{"formula": "rhombohedral SrAu6Ge3 (strontium gold germanide)", "sg": "R3, rhombohedral", "xc": "r2SCAN meta-GGA", "permittivity at 633 nm (ε1)": -1.0, "permittivity at 633 nm (ε2)": 23}
{"formula": "trigonal intermetallic Ta3V2W4", "sg": "P-3m1, trigonal", "xc": "r2SCAN meta-GGA", "volume [Å³ per atom]": 16}
{"formula": "monoclinic HfAuSi (hafnium gold silicide)", "sg": "C2/m, monoclinic", "xc": "r2SCAN meta-GGA", "states at the Fermi level per eV per atom of its element (Hf 5d)": 0.67, "states at the Fermi level per eV per atom of its element (Au 5d)": 0.094, "states at the Fermi level per eV per atom of its element (Si 3p)": 0.11}
{"formula": "CdTcO4I", "sg": "C2/m", "xc": "r2SCAN meta-GGA", "hole mass (along b) [m_e]": 1.4, "hole mass (along a) [m_e]": 5.2}
{"formula": "tetragonal GeF4", "sg": "I4/mmm, tetragonal", "xc": "r2SCAN+rVV10", "electron mass (in the ab plane) [m_e]": 0.57, "electron mass (along c) [m_e]": 0.96}
{"formula": "cubic intermetallic Y4CoAg", "sg": "F-43m, cubic", "xc": "r2SCAN meta-GGA", "electrons per atom (filled shells, Y 4d)": 2.1, "band centre from the Fermi level (filled shells, Y 4d) [eV]": -1.29, "electrons per atom (filled shells, Co 3d)": 8.0, "band centre from the Fermi level (filled shells, Co 3d) [eV]": -1.37, "electrons per atom (filled shells, Ag 4d)": 9.8, "band centre from the Fermi level (filled shells, Ag 4d) [eV]": -4.89}
{"formula": "orthorhombic BaNi5Si2 (barium nickel silicide)", "sg": "Immm, orthorhombic", "xc": "r2SCAN meta-GGA", "field gradient Vzz (Ba) [×10²¹ V/m²]": -14.9, "field gradient's asymmetry (Ba)": 0.84, "quadrupole coupling size (Ba) [MHz]": 85.2, "highest NQR line (Ba) [MHz]": 47.3, "field gradient Vzz (Si) [×10²¹ V/m²]": 0.77, "field gradient's asymmetry (Si)": 0.49}
{"formula": "triclinic C12H12BIN8Pb", "sg": "P-1, triclinic", "xc": "r2SCAN+SOC", "r2SCAN gap with the coupling [eV]": 3.40}